When Hf2NTa (space group Cmmm, orthorhombic) is calculated with optB86b-vdW, the ΔH_f is -0.86 eV atom⁻¹.